AgCuO2 [C2/m, monoclinic] by DFT-LDA (remark: doubtful: it includes the strain energy of another functional's geometry) -> relative energy vs. the Pmmm polymorph 16.03 meV per atom